Computed values

[r2SCAN] Co8Mn3FeGa4 (Pm-3m): net magnetization = 1.19 μ_B/atom